Calculated properties

Co on Ge's site in diamond-cubic Ge (Fd-3m) (at the measured lattice, charge 0, spin 1/2, about C3v symmetry, nucleus: Ge with 4 Ge at 2.44 to 2.45 Å, 6.17 Å from the atom with the most spin, mean of 3 alike) was studied in DD-PBE0 on HSE06 geometries (remark: may be spin-contaminated; the isotropic part lacks core polarization), where its ⁷³Ge Fermi contact hyperfine interaction equals -12.7 MHz and its ⁷³Ge anisotropic hf coupling A_aniso (A∥ = A_iso + 2A_aniso) equals -0.52 MHz.
The silicon–aluminum complex (Si_{Ge}–Al_{Ge}) in α-quartz germania (charge 0, spin 1/2, about C1 symmetry, nucleus: Ge with 4 O at 1.72 to 1.82 Å, 1.82 Å from the atom with the most spin) was studied in DD-PBE0 on HSE06 geometries (remark: HSE06, which gave the structure, may spread the hole too far; the isotropic part lacks core polarization), where its ⁷³Ge Fermi contact hyperfine interaction equals 15.0 MHz and its ⁷³Ge anisotropic hf coupling A_aniso (A∥ = A_iso + 2A_aniso) equals 0.45 MHz.
A manganese atom occupying a silicon lattice site (Mn_{Si}) in zincblende Si₀.₅Ge₀.₅ (an ordered alloy, charge +1, spin 1, about Td symmetry, nucleus: Ge with 3 Si at 2.39 Å and 1 Mn at 2.51 Å, 2.51 Å from the atom with the most spin, mean of 4 alike) was studied in r2SCAN on HSE06 geometries (remark: may be spin-contaminated; the isotropic part lacks core polarization), where its ⁷³Ge Fermi contact hyperfine interaction equals 15.4 MHz and its ⁷³Ge anisotropic hf coupling A_aniso (A∥ = A_iso + 2A_aniso) equals 5.03 MHz.